DFT results

1. CsNaCeCl6 in P-31c: r²SCAN+rVV10 avg. Bader charge (Cs) 0.90 e, avg. Bader charge (Na) 0.88 e, avg. Bader charge (Ce) 2.22 e, avg. Bader charge (Cl) -0.67 e
2. Li2HgPdBr6 in P1: r²SCAN+rVV10 avg. Bader charge (Li) 0.91 e, avg. Bader charge (Hg) 0.71 e, avg. Bader charge (Pd) 0.50 e, avg. Bader charge (Br) -0.51 e
3. Ca3GaGe3 in Imm2: DFT-r2SCAN avg. Bader charge (Ca) 1.36 e, avg. Bader charge (Ga) -0.50 e, avg. Bader charge (Ge) -1.19 e
4. FrIn(SeO4)2 in P-3: DFT-r2SCAN avg. Bader charge (Fr) 0.94 e, avg. Bader charge (In) 2.13 e, avg. Bader charge (Se) 3.00 e, avg. Bader charge (O) -1.13 e
5. SrScSi4N7 in P6_3mc: DFT-r2SCAN avg. Bader charge (Sr) 1.57 e, avg. Bader charge (Sc) 2.05 e, avg. Bader charge (Si) 3.15 e, avg. Bader charge (N) -2.32 e
6. BaAu6Zn12 in R-3m: DFT-r2SCAN avg. Bader charge (Ba) 1.28 e, avg. Bader charge (Au) -0.89 e, avg. Bader charge (Zn) 0.34 e
7. Zn4In2Ga5 in P-1: DFT-r2SCAN avg. Bader charge (Zn) -0.07 e, avg. Bader charge (In) 0.30 e, avg. Bader charge (Ga) -0.06 e
8. ZnTiW(PO4)3 in R3c: r²SCAN+U avg. Bader charge (Zn) 1.48 e, avg. Bader charge (Ti) 2.45 e, avg. Bader charge (W) 2.23 e, avg. Bader charge (P) 3.90 e, avg. Bader charge (O) -1.49 e
9. LiTlZnTe2 in C2/m: r²SCAN+rVV10 avg. Bader charge (Li) 0.87 e, avg. Bader charge (Tl) 0.51 e, avg. Bader charge (Zn) 0.56 e, avg. Bader charge (Te) -0.97 e
10. Ti4NbRu in C2/m: DFT-r2SCAN avg. Bader charge (Ti) 0.80 e, avg. Bader charge (Nb) -0.75 e, avg. Bader charge (Ru) -2.47 e
11. TiSb3S8 in R-3m: r²SCAN+rVV10 avg. Bader charge (Ti) 1.83 e, avg. Bader charge (Sb) 1.50 e, avg. Bader charge (S) -0.79 e
12. BaPdAs2 in Cmcm: DFT-r2SCAN avg. Bader charge (Ba) 1.32 e, avg. Bader charge (Pd) -0.33 e, avg. Bader charge (As) -0.49 e